antifluorite Li₂O, (311) facet, 18.0 Å thick
functional: r2SCAN+D3(BJ)-ATM
E_vac − E_CBM: 1.22 eV